Computed values

Crystal & Space group & Functional & Result & experiment \\
\hline
tetragonal Sc4 Tc1 Tl3 & P4/mmm, tetragonal & r2SCAN & field gradient Vzz (Tc) 9.81 ×10²¹ V/m²; field gradient's asymmetry (Tc) 0.00; quadrupole coupling size (Tc) 30.6 MHz; highest NQR line (Tc) 5.10 MHz & - \\
V5Si3 & P63/mcm & r2SCAN & energy of formation -0.6 eV/atom & V5Si3 (I4/mcm): formation enthalpy -94 kcal/mol (298 K) \\